DFT results

Within DFT (LDA), GeSiTi2 in Pmma (+2% biaxial strain in the (010) plane) is found to have an atomic volume of 17 Å³/atom. Within DFT (LDA), AsIn3P2 in P3m1 is found to have a crystal density of 5.210 g/cm3, a mean nearest-neighbour (NN) spacing of 2.536 Å, a unit-cell parameter a of 4.166 Å, a lattice parameter c of 10.21 Å and a mean distance between the indium site and the 4 closest atoms of 2.552 Å. Within DFT (PBEsol), Se4VZr in Pc (-1.2% biaxial strain in the (001) plane) is found to have a unit-cell parameter a of 6.161 Å, a unit-cell edge length b of 6.245 Å, a lattice parameter c of 6.615 Å, a crystal density of 6.057 g/cm3, a mean nearest-neighbour (NN) spacing of 2.510 Å and a minimum distance from Se to its nearest neighbors of 2.391 Å. Ge2N4Si in Pm (+1.2% shear strain between [001] and [010]) was studied in MACE-MPA-0 (machine-learned potential), where its strain energy equals 0.363 meV atom⁻¹ and its σ_shear equals 0.812 GPa. Within DFT (PBEsol), C5GeSi4 in I-4 is found to have an orientationally averaged effective hole mass (harmonic average) of 0.468 m0, a Hill-averaged shear modulus GH of 179.0 GPa, an E_VRH of 420.1 GPa, an elastic stiffness coefficient c11 of 416.6 GPa and an elastic stiffness coefficient c12 of 93.53 GPa. Experimentally, SnSe (Pnma) has a transverse speed of sound of 1250 m/s, or 1.25 km/s (ultrasonic pulse echo). Experimentally, SnSe (orthorhombic distorted rock salt, Pnma) has a Debye temperature of 188 K (300 K). Within DFT (PBEsol), rocksalt tin selenide is found to have a polycrystalline shear wave velocity of 2.285 km/s and an elastic-constant Debye temperature TD of 254.6 K. Within DFT (r2SCAN), Y2InN3 in P-3m1 (at 5 GPa) is found to have an atomic volume of 14 Å³/atom. Measurements on TiB (Pnma) find a band gap of 0 eV (a metal, no gap). FeB-type titanium monoboride was studied in optB86b-vdW, where its theoretical electronic band gap equals 0.0 eV.